First-principles data

| Compound | Symmetry | Case | Functional | Remark | Specific surface energy [J/m²] |
|---|---|---|---|---|---|
| LaIrIn2 | Cmcm | (010) surface, 15.3 Å film | DFT (r2SCAN) | - | 0.90 |
| Ca2AgN | Cmcm | (001) surface, 4.9 Å film | PET-OMAD-S (machine-learned potential) | - | 0.56 |
| GeNiPt₅Si₂ | Amm2, No. 38 | (010)-oriented surface, film 11.5 angstroms in thickness | BEEF-vdW | doubtful: it includes the strain energy of another functional's geometry | 1.39 |
| AgCuTl₂Cl₆ (silver copper thallium chloride) | I4/mmm, No. 139 | (100)-oriented surface, film 10.3 angstroms in thickness | DFT (LDA) | doubtful: it includes the strain energy of another functional's geometry | 0.33 |
| intermetallic HfRuGa | P6̄2m, No. 189 | (101̄0)-oriented surface, film 6.1 angstroms in thickness | DFT-PBEsol | - | 2.57 |
| Sr2LuBiO6 | P21/c | (010) surface, 5.9 Å film | DFT (r2SCAN) | - | 1.23 |
| ScSe₂ (scandium selenide) | C2/m, No. 12 | (001)-oriented surface, film 20.9 angstroms in thickness | BLYP | doubtful: it includes the strain energy of another functional's geometry | 0.16 |
| intermetallic Sc₃Ru₂IrAl₃ | P6̄2m, No. 189 | (101̄0)-oriented surface, film 17.6 angstroms in thickness | DFT (r2SCAN) | - | 1.70 |
| AuAg₂S₂ (gold silver sulfide) | I4/mmm, No. 139 | (101)-oriented surface, film 10.8 angstroms in thickness | r2SCAN+SOC | doubtful: it includes the strain energy of another functional's geometry | 0.40 |
| intermetallic YFe₄Sn₆ | I4̄2m, No. 121 | (001)-oriented surface, film 9.4 angstroms in thickness | BEEF-vdW | doubtful: it includes the strain energy of another functional's geometry | 0.77 |
| intermetallic CrRu₃ | Imm2, No. 44 | (100)-oriented surface, film 5.3 angstroms in thickness | DFT-PBEsol | - | 3.53 |
| Cs₂AuH₅ (cesium gold hydride) | I4mm, No. 107 | (100)-oriented surface, film 15.5 angstroms in thickness | DFT-PBEsol | - | 0.15 |
| intermetallic Sc₂MnRh₃ | P3̄m1, No. 164 | (112̄0)-oriented surface, film 8.8 angstroms in thickness | DFT (r2SCAN) | - | 1.92 |
| intermetallic PtAu₃ | I4/mmm, No. 139 | (100)-oriented surface, film 6.2 angstroms in thickness | DFT-PBEsol | - | 1.49 |
| HfTiSi (hafnium titanium silicide) | Pnma, No. 62 | (010)-oriented surface, film 5.5 angstroms in thickness | DFT-PBEsol | - | 2.37 |
| intermetallic Ru₄Rh₅ | I4/mmm, No. 139 | (110)-oriented surface, film 11.3 angstroms in thickness | DFT (r2SCAN) | - | 3.33 |
| intermetallic Ni₂AuIn₄ | R3̄m, No. 166 | (101̄1)-oriented surface, film 10.7 angstroms in thickness | DFT (r2SCAN) | - | 0.86 |
| intermetallic CoV | Pm3̄m, No. 221 | (110)-oriented surface, film 12.1 angstroms in thickness | rev-vdW-DF2 | doubtful: it includes the strain energy of another functional's geometry | 2.49 |
| TaVMoC₂ (tantalum vanadium molybdenum carbide) | R3m, No. 160 | (112̄0)-oriented surface, film 9.1 angstroms in thickness | hybrid DFT (HSE06) | doubtful: it includes the strain energy of another functional's geometry | 3.20 |
| intermetallic Mn₃Ga₂Al₂ | C2/m, No. 12 | (100)-oriented surface, film 8.1 angstroms in thickness | DFT (LDA) | doubtful: it includes the strain energy of another functional's geometry | 1.91 |
| CaFHO | Pmn2₁, No. 31 | (010)-oriented surface, film 11.1 angstroms in thickness | HISS | doubtful: it includes the strain energy of another functional's geometry | 0.48 |
| intermetallic Hf₂MoZn₂ | Cmmm, No. 65 | (100)-oriented surface, film 5.4 angstroms in thickness | r2SCAN+SOC | doubtful: it includes the strain energy of another functional's geometry | 1.89 |
| trirutile-type Bi₂MgO₆ | - | (001)-oriented surface, film 19.6 angstroms in thickness | PET-OMat-S (machine-learned potential) | - | 1.51 |
| Br₄Cl₂PdRb₂ | I4/mmm, No. 139 | (101)-oriented surface, film 5.9 angstroms in thickness | rev-vdW-DF2 | doubtful: it includes the strain energy of another functional's geometry | 0.16 |
| CeSb | Fm-3m | (001) surface, 6.3 Å film | DFT (r2SCAN) | - | 0.66 |
| Heusler ScCu2Ga | Fm-3m | (110) surface, 10.8 Å film | DFT (r2SCAN) | - | 1.53 |
| S₂Se₂V₅ | C2/m, No. 12 | (001)-oriented surface, film 12.9 angstroms in thickness | DFT-PBEsol | - | 0.87 |
| CsAcS2 | R-3m | (11-20) surface, 8.9 Å film | DFT-PBEsol | - | 0.59 |
| uranium borocarbide | Cmcm, No. 63 | (100)-oriented surface, film 9.0 angstroms in thickness | hybrid DFT (HSE06) | doubtful: it includes the strain energy of another functional's geometry | 2.87 |
| CoPt2Ni | R-3m | (11-20) surface, 4.0 Å film | DFT (r2SCAN) | - | 2.16 |
| Mn5Rh | P-62m | (10-10) surface, 3.8 Å film | DFT-PBEsol | doubtful: the cells may differ in a second way, such as a distortion that only some of them made, so their differences needn't come from the stated change | 2.91 |
| La₂Sb (lanthanum antimonide) | P4/nmm, No. 129 | (101)-oriented surface, film 12.3 angstroms in thickness | DFT (LDA) | doubtful: it includes the strain energy of another functional's geometry | 1.06 |